Calculated properties

Q: What does r2SCAN give for B1 HfC?
A: The partial DOS of Hf 5d states at EF per eV and Hf atom is 0.075 and the partial DOS of C 2p states at EF per eV and C atom is 0.15.